Calculated properties

formula	system	theory	remark	ΔEB(Al 2p3/2) relative to the substrate line [eV]
Al2O3 (amorphous, 7.2 surface F per nm²)	surface Al atom (bonded to 4 O and F, and to O of the adsorbate; 1.7 Å below the adsorbate-free surface's top heavy atom) beside intact adsorbed hexafluoroacetylacetone (enol), 0.90 nm⁻² coverage	HSE06 ΔSCF on r2SCAN+rVV10 geometries	its lab check passed, but had no case like this; one small patch, and a learned potential made the glass; the surface is metastable, as it has a lower form	0.72
AlN(0001) surface with three F atoms per four surface Al atoms	surface Al atom (bonded to 3 N and F; 1.8 Å below the adsorbate-free surface's top heavy atom; one of 2 alike) beside intact adsorbed H2S, 1.00 nm⁻² coverage	PBEsol ΔSCF on r2SCAN+rVV10 geometries	its lab check passed, but had no case like this; the slab has an unscreened polarization field; the slab's own field lowers the top's lines by roughly 0.55 eV against the substrate's; a bond of the surface opens	0.85